Calculated properties

## Hf<sub>3</sub>C<sub>2</sub>O (C2/m)
r2SCAN results
average Hf Bader charge: 1.99 e
average C Bader charge: -2.24 e
average O Bader charge: -1.51 e

## Ca<sub>2</sub>H<sub>3</sub>Br (P-3m1)
r2SCAN results
average Ca Bader charge: 1.50 e
average H Bader charge: -0.72 e
average Br Bader charge: -0.82 e

## diindium tritelluride (P2<sub>1</sub>/c)
r2SCAN+rVV10 results
average In Bader charge: 0.79 e
average Te Bader charge: -0.53 e

## AgBr2 (C2/m)
r2SCAN+rVV10 results
average Ag Bader charge: 0.63 e
average Br Bader charge: -0.31 e

## InTaSe<sub>2</sub> (P-6m2)
r2SCAN results
average In Bader charge: 0.42 e
average Ta Bader charge: 1.50 e
average Se Bader charge: -0.96 e

## CaZrCo<sub>4</sub>P<sub>4</sub> (P4/mmm)
r2SCAN results
average Ca Bader charge: 1.36 e
average Zr Bader charge: 1.73 e
average Co Bader charge: -0.01 e
average P Bader charge: -0.76 e

## Cs<sub>3</sub>PmHo<sub>2</sub>S<sub>6</sub> (C2/m)
r2SCAN+rVV10 results
average Cs Bader charge: 0.79 e
average Pm Bader charge: 1.96 e
average Ho Bader charge: 1.98 e
average S Bader charge: -1.38 e

## Ni<sub>5</sub>RuPt<sub>4</sub> (P4/mmm)
r2SCAN results
average Ni Bader charge: 0.34 e
average Ru Bader charge: -0.01 e
average Pt Bader charge: -0.42 e

## FrSn<sub>5</sub>Cl<sub>11</sub> (C2/m)
r2SCAN+rVV10 results
average Fr Bader charge: 0.89 e
average Sn Bader charge: 1.33 e
average Cl Bader charge: -0.69 e

## Ti<sub>3</sub>NiIr<sub>2</sub>In<sub>2</sub>Ga (Amm2)
r2SCAN results
average Ti Bader charge: 1.46 e
average Ni Bader charge: -0.82 e
average Ir Bader charge: -1.82 e
average In Bader charge: 0.02 e
average Ga Bader charge: 0.03 e

## TiMo2 (I4/mmm)
r2SCAN results
average Ti Bader charge: 1.13 e
average Mo Bader charge: -0.56 e

## Ba6Pd2PtAu (R3)
r2SCAN results
average Ba Bader charge: 1.05 e
average Pd Bader charge: -1.58 e
average Pt Bader charge: -1.75 e
average Au Bader charge: -1.42 e